First-principles data

| compound | space group | method | average distance from the Sc site to its 4 nearest neighbors [Å] |
|---|---|---|---|
| Sc2Ga2SnO8 | #12 | r2SCAN | 2.036 |
| Ba2Sc2O5 | #14 | r2SCAN | 1.982 |
| KScS2 | C2 | r2SCAN | 2.444 |
| ScInO3 | P2/m | PBEsol | 1.983 |